Q: What does r²SCAN give for In3Ta3C2 (#164)?
A: The formation energy is -0.40 eV per atom.

Task: estimate the r²SCAN result for Zr4N5H (#79).
Answer: magnetic moment 0.00 μB per atom

Task: estimate the r²SCAN result for the (213) surface of D022 Ga3Hf.
Answer: surface energy 1.45 J/m²

Q: What does r²SCAN give for Sn2CuMgSiAs5 (#1)?
A: The theoretical band gap is 0.43 eV.

Q: What does r²SCAN give for the (001) surface of Cu5Si (#12) (slab: large)?
A: The adsorption energy of H by r2SCAN is 0.19 eV.

Task: estimate the r²SCAN result for Ga3RbO5 (#167).
Answer: density 6.00 g/cm³, energy above competing phases 59 meV/atom and cohesive energy 4.61 eV/atom

Q: What does r²SCAN give for CoGe2 (#64)?
A: The magnetic moment is 0.00 μB per atom.

Q: What does r²SCAN give for the (113) surface of Ca3LaFe8As8 (P4/mmm)?
A: The work function is 3.98 eV.

Task: estimate the r²SCAN+rVV10 result for La21Ga20 (Cmmm).
Answer: volume 28.5 Å³ per atom

Task: estimate the r²SCAN result for the (010) surface of Al2GaScCa4O10 (#14).
Answer: surface energy 1.40 J/m²

Q: What does r²SCAN+rVV10 give for the (010) surface of SrCaBe2O4 (Pc)?
A: The surface energy is 1.14 J/m².

Q: What does r²SCAN+rVV10 give for Hg3Mg3Li2SiS9 (#8)?
A: The density is 4.15 g/cm³ and the cohesive energy is 3.41 eV/atom.

Task: estimate the r²SCAN result for Ir5Co2Ge (#38).
Answer: formation energy 0.06 eV per atom

Q: What does r²SCAN give for SnGa2Ni3 (#187)?
A: The volume is 15.0 Å³ per atom.

Q: What does r²SCAN give for the (310) surface of UB4O8 (#15)?
A: The ionization energy is 5.37 eV.

Task: estimate the r²SCAN+U+rVV10 result for the (001) surface of Fe9Na7O18 (#2).
Answer: surface energy 0.36 J/m²